According to DFT-r2SCAN, Tl$_{2}$HfS$_{3}$ [P2$_{1}$/m] has a bulk modulus of 29 GPa.

At the DFT-r2SCAN level, ScCoAl [Cmcm] shows a bulk modulus of 113 GPa.